DFT results

When SiSe in Cmc21, No. 36 is calculated with vdW-DF-cx, the average volume per atom is 24 A^3/atom.